First-principles data

InP (indium monophosphide) [F-43m], V_P at an undissociated perfect screw dislocation, Burgers vector 1/2⟨110⟩, line along ⟨110⟩, core structure: glide set, reconstructed with a double period, one defect per 16.7 Å of line; HSE06 on r²SCAN geometries (remark: the same calculation in r2SCAN missed its lab check in Si; may include the metastable core's own relaxation); defect–dislocation binding energy at EF = EV + 0.55 eV, positive for attraction: 1.61 eV; defect–dislocation binding energy at EF = EV + 1.25 eV, positive for attraction: 1.88 eV
Si (elemental silicon) [Fd-3m], interstitial Cu at the Frank partial of vacancy type, Burgers vector 1/3⟨111⟩, line along ⟨110⟩, fault plane (111), core structure: 5/7 ring, with every atom fourfold, one defect per 15.4 Å of line; r2SCAN (remark: this method missed its lab check); defect–dislocation binding energy at EF = EV + 0.15 eV, positive for attraction: 0.52 eV; defect–dislocation binding energy at EF = EV + 0.54 eV, positive for attraction: 0.71 eV
AlAs (aluminium arsenide) [F-43m], O_As at the As core of the 30° Shockley partial dislocation, Burgers vector 1/6⟨112⟩, line along ⟨110⟩, glide plane (111), core structure: glide set, with its core atoms paired along the line, one defect per 16.1 Å of line; HSE06 on r²SCAN geometries (remark: the same calculation in r2SCAN missed its lab check in Si; includes the potential of a charged line, which depends on the cell); defect–dislocation interaction energy at EF = Eg/2 above the VBM, attraction counted as positive, charge -1 at the core and +1 in bulk: 2.02 eV; Eb to the dislocation (q = +1, Eb > 0 attractive): 0.64 eV; Eb to the dislocation (q = -1, Eb > 0 attractive): 2.80 eV
GaN (gallium mononitride) [P6₃mc], Na substituting for Ga at an a-type threading edge dislocation (TED), Burgers vector 1/3⟨11-20⟩, line along [0001], glide plane (1-100), core structure: 5/7 ring, one defect per 10.4 Å of line; HSE06 on r²SCAN geometries (remark: the same calculation in r2SCAN missed its lab check in Si); defect–dislocation binding energy at EF = EV + 1.6 eV, positive for attraction: 2.72 eV; defect–dislocation binding energy at EF = EV + 2.8 eV, positive for attraction: 1.82 eV